α-cristobalite SiO₂(101) surface with 4.9 single silanol groups/nm², reaction O-Ta(NMe2)4* + H2O2 → O-Ta(NMe2)3(OOH)* + HNMe2 (co-reactant's ligand exchange; following O-H* + Ta(NMe2)5 → O-Ta(NMe2)4* + HNMe2; the grafted Ta is bonded to one O of the surface), 1.63 nm² cell by transition-state theory on r2SCAN+rVV10 (remark: this method missed its lab check on barriers; a lower path may exist) -> base-10 log of the elementary-step rate constant, in s⁻¹, from the adsorbed initial state at 100 °C 9.7, base-10 log of the elementary-step rate constant, in s⁻¹, from the adsorbed initial state at 200 °C 10.3, base-10 log of the elementary-step rate constant, in s⁻¹, from the adsorbed initial state at 300 °C 10.7, base-10 log of the elementary-step rate constant, in s⁻¹, from the adsorbed initial state at 400 °C 11.0